{"formula": "amorphous HfO2 with 6.7 F atoms/nm²", "case": "surface O atom (bonded to O and 3 Hf; 4.7 Å below the adsorbate-free surface's top heavy atom; one of 2 alike) beside reacted ClF3 (split into ClF2 (on Hf) and F (on Hf)), coverage 0.84 per nm²", "xc": "r2SCAN+rVV10", "remark": "one small patch, and a learned potential made the glass; the surface is metastable, as it has a lower form; other products may be lower", "d(O–O) [Å]": 1.46, "smallest bond length d(O–Hf) [Å]": 2.22, "longest O-Hf bond distance [Å]": 2.47}